Calculated properties

Within r2SCAN, an O atom (neighbours Ga at 1.81 Å (which has 4 O), Zn at 1.89 Å (3 O), Zn at 1.97 Å (4 O); 2.97 Å from the defect) at an O vacancy holding one H (charge +1; as H on metal; the missing O was bonded to 2 Ga and 2 Zn; nearest metals Zn at 1.6 Å, Zn at 2.2 Å, Ga at 2.3 Å, Ga at 2.6 Å and Ga at 3.5 Å) in a-InGaZnO4 (cooling rate 3 K/ps) (remark: such values missed their lab check; a learned potential made the glass) is found to have a ¹⁷O C_Q of 4.86 MHz and an EFG asymmetry parameter η of 0.30.
An O atom (bonded to 4 In; 3.35 Å from the defect) at interstitial H (charge -1; as a hydroxyl; nearest metals In at 2.9 Å, In at 2.9 Å, In at 2.9 Å, In at 3.0 Å and In at 3.0 Å) in amorphous In2O3 was studied in LAK on r2SCAN geometries (remark: such values missed their lab check; a learned potential made the glass; it may ionize in a larger cell; metals trap two of the electrons, and in HSE06 such forms are almost never as stable as charge +1; includes a lasting rearrangement of the glass; the sign means little, as η is near 1), where its ¹⁷O C_Q equals 2.37 MHz.